Computed values

At the HSE06 hybrid DFT level, an Al atom (bonded to 4 O at 1.73 to 1.81 Å; 1.8 Å from the defect's centre; 1.5 Å into the amorphous Al2O3 from the interface at the Ga face (0001) of GaN) at an O vacancy (charge +2; 2.7 Å into the amorphous Al2O3 from the interface at the Ga face (0001) of GaN) in a stack of Al2O3/GaN(0001) interface (remark: one small model of the interface; the glass has partly ordered; includes a wider rearrangement of the stack; atoms move off their sites) shows an intrinsic-atomic-orbital (IAO) charge of Al (ground state) of 1.33 e.

At the r2SCAN+rVV10 level, the band of the O-H stretch of weakly hydrogen-bonded OH bonded to Si (one mode per cell) at the reacting site after the step O-H* + SiMe2(NMe2)2 → O-SiMe(NMe2)2* + CH4 on (101)-oriented alpha-cristobalite SiO2 with 4.9 Q3 Si-OH surface sites per nm² (1.6 nm² cell) (remark: the product may have lower forms) shows a mean length of the stretching bonds of 0.966 Å, a Cartesian force constant between the bond's two atoms (along the bond) of 48.0 eV/Å² and a hydrogen-bond length from H to O of 2.38 Å.

At the r2SCAN meta-GGA level, Ag-doped Σ5 (310)[001] symmetric tilt grain boundary of bcc Mo (one solute atom per 0.78 nm²) (remark: this method missed its lab check) shows a segregation energy from a substitutional site in bulk Mo (negative if bound) (most stable site) of -0.73 eV.

According to DFT (PBEsol), cubic IrAl (Pm-3m, #221) (remark: not checked against measurements; pairs of vacancies form at almost no cost in this crystal) has a Schottky defect formation energy per formula unit (defects far apart) of 0.23 eV, an antisite pair formation energy (defects far apart) of 5.73 eV, a Ir Frenkel pair formation energy (defects far apart) of 7.95 eV and a Al Frenkel pair formation energy (defects far apart) of 8.72 eV.

At the r2SCAN+rVV10 level, the reaction Hf(NMe2)4 → Hf(NMe2)3* + NMe2* (Hf(NMe2)4 = tetrakis(dimethylamido)hafnium) at a full inhibitor layer of butylphosphonic acid (bound by BuPO3H2 → PC4H10O3* + ½ H2; 5.4 per nm²) on bare W(110) (1.48 nm² cell) (remark: not checked against measurements; a structure isn't fully relaxed; a surface atom is drawn up, over an unknown barrier; from a constrained structure, not a true saddle; its electronic state is in doubt; the inhibitors move aside, over an unknown barrier) shows a transition-state energy (relative to the separated reactants) of 11.47 eV, an activation barrier (from the adsorbed state) of 12.16 eV and a shift of the transition-state energy by the inhibitor (inhibited less uninhibited surface, each at its best site) of 15.06 eV.

According to optB88-vdW//rev-vdW-DF2, the reaction Ir(CH2CHCH2)2* + H* → Ir(CH2CHCH2)* + CH3CHCH2* on the Ir(111) surface (remark: the same calculation in rev-vdW-DF2 missed its lab check; the barrier may be far too high, as the path may not begin at the reactant's lowest pose) has an activation barrier from the separately adsorbed reactants of 1.19 eV.

At the r2SCAN + SOC + Boltzmann transport with a constant mean free path level, orthorhombic LaZn4 (Cmcm, #63) (r2SCAN structure, axes c < a < b) (remark: not checked against measurements) shows a transverse orbital magnetoresistance Δρ/ρ (averaged over three axes, with field times mean free path at 100 T nm) of 3.3 %, a transverse orbital magnetoresistance Δρ/ρ (averaged over three axes, with field times mean free path at 1000 T nm) of 57 %, a longitudinal orbital magnetoresistance Δρ/ρ (averaged over three axes, with field times mean free path at 100 T nm) of 1.3 % and a longitudinal orbital magnetoresistance Δρ/ρ (averaged over three axes, with field times mean free path at 1000 T nm) of 18 %.

At the HSE06 ΔSCF on r2SCAN+rVV10 geometries level, a surface Al atom (bonded to 5 O, and to N of the adsorbate; 1.9 Å below the adsorbate-free surface's top heavy atom) beside intact adsorbed MeNH2 on non-crystalline Al2O3 carrying 7.2 OH per nm² of surface (coverage 0.90 per nm²) (remark: one small patch, and a learned potential made the glass; the surface is metastable, as it has a lower form; its calibration, in a metal, may not carry over) shows a core-level Al 2p3/2 binding energy (from the vacuum level of the adsorbate-free surface, calibrated to one measured line) of 79.71 eV.

According to r2SCAN meta-GGA, Al on Ga's site next to a vacancy of In in InGaZnO4 (P2/m) (Ga and Zn ordered in rows, charge -3, on the In site with 6 O at 2.15 to 2.21 Å, atom: Al with 5 O at 1.78 to 2.13 Å, part of the defect) has a Bader charge of Al (ground state) of 2.50 e.

According to binary-encounter-Bethe (BEB) theory on Hartree-Fock orbitals with an ωB97M-V threshold, gaseous Ta(NtBu) (name: (tert-butylimido)tantalum) (remark: not checked against measurements; its ionization threshold is unsure; Hartree-Fock's electronic state may differ from DFT's) has a total electron-impact ionization cross section at 50 eV of 17.6 Å², a total electron-impact ionization cross section at 70 eV of 18.2 Å², a total electron-impact ionization cross section at 100 eV of 17.5 Å², a total electron-impact ionization cross section at 200 eV of 13.6 Å², a total electron-impact ionization cross section at 500 eV of 7.92 Å² and a total electron-impact ionization cross section at 1000 eV of 4.79 Å².

According to r2SCAN+rVV10 on rev-vdW-DF2 geometries, an ordered monolayer of the phosphonic acid C12H11O3P (R-PO(OH)2 → RPO3H* + H*, R = biphenyl-4-yl, H* on a surface anion) on bare monoclinic HfO2(001) (2.53 molecules per nm², 2 per cell) (remark: not checked against measurements; protons moved, so the layer isn't quite the equation's product; includes a rearrangement of the surface) has a reaction energy per molecule (from the uncoated surface and the gas, negative if favourable) of -4.76 eV.

According to RPBE//rev-vdW-DF2, Ru(cymene)(chd) adsorbed on Ru(10-15) (chd: 1,3-cyclohexadiene, cymene: p-cymene) (remark: the same calculation in rev-vdW-DF2 missed its lab check) has an adsorption energy (negative if bound) of -2.05 eV and a formation energy (against Ru(s), CH4(g) and H2(g)) of 16.29 eV.

According to LAK on r2SCAN geometries, an O atom (bonded to 3 Ga; to 2 Ga without the defect; 3.65 Å from the defect) at interstitial H (charge -1; as a hydroxyl; nearest metals Ga at 2.5 Å, Ga at 2.5 Å, Ga at 2.6 Å, Ga at 2.7 Å and Ga at 2.7 Å) in amorphous Ga2O3 (remark: such values missed their lab check; a learned potential made the glass; metals trap two of the electrons, and in HSE06 such forms are almost never as stable as charge +1; includes a lasting rearrangement of the glass) has a quadrupole coupling C_Q of ¹⁷O of 4.53 MHz.

According to HSE06 hybrid DFT, interstitial Ag in rutile TiO2 (P42/mnm) (remark: a lower state may be missing; a charge may not be stable; the guest may have taken a host atom's site; this method missed its lab check on levels) has a zero phonon line (electron capture at charge +2) of 1.98 eV, a relaxation energy (electron capture at charge +2) of 0.92 eV, a mean phonon energy (electron capture at charge +2) of 66 meV, a lower bound on the Huang Rhys factor (electron capture at charge +2) of 13.9, a classical barrier to nonradiative capture (electron capture at charge +2) of 0.31 eV and an emission peak if radiative (electron capture at charge +2) of 1.06 eV.

According to rev-vdW-DF2, the reaction CH3CH(CH3)NCH2* → CH3CH(CH3)NCH* + H* on Ni(111) (remark: this method missed its lab check) has an activation barrier from the adsorbed reactant of 0.23 eV and an energy of the transition state relative to the gas-phase reactant of -1.25 eV.

According to harmonic transition-state theory on optB88-vdW//rev-vdW-DF2, the reaction Rh(C2H4)2(Cp)* → Rh(cyclo[CCHCHCHCH])(C2H4)2* + H* on Rh(111) precovered with 10.2 O per nm² (1.57 nm² cell) (remark: the same calculation in rev-vdW-DF2 missed its lab check on clean surfaces' barriers; includes a transfer of charge that depends on the cell, and is probably overstated; may be too fast, as any rise to the separated fragments isn't counted) has a log10 of the forward rate constant in s⁻¹ (200 °C) of 6.7, a log10 of the forward rate constant in s⁻¹ (300 °C) of 7.7 and a log10 of the forward rate constant in s⁻¹ (400 °C) of 8.5.

At the HSE06 hybrid DFT level, Ta on B's site in cubic BAs (F-43m) (with the pure elements as reservoirs) (remark: a hybrid suits this metal reservoir poorly; not checked against measurements) shows a formation energy with Fermi level at valence band top (charge -2) of 8.08 eV.

At the ωB97M-V/C-PCM//B3LYP-D4 level, Si–O bond cleavage in SiF3-OAs(OH)2 (a cluster model of As-doped oxide) by OH⁻ in aqueous solution (3 further explicit waters, etchant at 1 mol/L, a second alternative to the lowest path found, associative path) (remark: this method missed its lab check) shows a Gibbs energy barrier at 25 °C (largest rise from the reactants or any minimum reached first) of 76.2 kJ/mol.

At the r2SCAN+rVV10 level, a free-standing (110) film of 5 cation layers cut from α-PbO2-type (Pbcn) GeO2 (indexed on a 4.3 × 5.3 × 4.8 Å cell, bare) (remark: this method missed its lab check) shows a change from the bulk in the spacing between cation layers 1 and 2 (counted from the surface, mean of both faces) of -0.7 % and a change from the bulk in the spacing between cation layers 2 and 3 (counted from the surface, mean of both faces) of -0.3 %.

At the r2SCAN-D4//ωB97X-D3(BJ) level, the gas-phase dissociative electron attachment e⁻ + Se(SiMe3) → Se⁻ + SiMe3 (remark: not checked against measurements) shows a thermochemical threshold energy at 0 K of 1.38 eV.

According to rev-vdW-DF2, the reaction of adsorbed MoBr2 with adsorbed H to form adsorbed MoBr and adsorbed HBr on the Si-terminated (110) facet of Mo3Si (remark: this method puts whole depositions too far uphill) has a reaction energy (each species adsorbed separately) of 1.28 eV.

At the HSE06 hybrid DFT level, H_O (one H on an O site) in amorphous In-Ga-Zn oxide with In:Ga:Zn = 1:1:4 (mean over 3 sites with 1 In + 3 Zn around the site, Fermi level at the conduction band minimum, against ½O2 and ½H2) (remark: a learned potential made the glass; not checked against measurements) shows a formation energy (charge +1) of 3.06 eV.

At the HISS level, oxygen-vacancy–sulfur complex near the interface of an amorphous Al2O3 film on amorphous InGaZnO4 (0.6 Å into the amorphous Al2O3 from interface 1) (remark: one site in one model; includes a wider rearrangement of the stack; the same calculation in HSE06 missed its lab check) shows a transition level above valence band of amorphous InGaZnO4 (+2/0) of 2.65 eV.

At the r2SCAN meta-GGA level, the I1 stacking fault on (0001) in hexagonal GaN (P6_3mc, #186) (under 3% compressive strain along the plane's normal, counting the work against that constant stress, repeated every 48 Å) (remark: not checked against measurements) shows a calculated band gap narrowing of 0.027 eV, a valence band edge relative to the perfect crystal's of 0.006 eV and a conduction band edge relative to the perfect crystal's of -0.022 eV.